First-principles data

Within DFT (r2SCAN), As2Ba3Br3PSr3 (Cm) is found to have a mean separation ⟨d⟩ between phosphorus and its 6 closest neighbors of 3.105 angstrom and a mean separation ⟨d⟩ between arsenic and its 6 closest neighbors of 3.153 angstrom. Within DFT (r2SCAN), La6As2SbP3 (C2/m) is found to have a mean separation ⟨d⟩ between phosphorus and its 6 closest neighbors of 3.058 angstrom.